First-principles data

a 3-layer stack of MoSe2 in AbA BcB CaC stacking, sites lettered from the bottom, anions in capitals, doped by two symmetric gates, carriers at 300 K, atoms held fixed, steps are vacuum above minus below, each extrapolated to the plane midway between the outermost atoms by rev-vdW-DF2 with spin-orbit coupling (remark: the same calculation in r2SCAN+rVV10 missed its lab check) => electrostatic potential step with 3×10¹³ electrons per cm² -41.5 mV